Calculated properties

We ran hybrid DFT (HSE06) on Rh3InSrBaO8 [R3m, no. 160] (remark: doubtful: the cell and its end members may not have kept one structure) and found that its ΔH_mix relative to Sr2InRh3O8 (R3m) and Ba2InRh3O8 (R3m) is 8.968 meV/atom.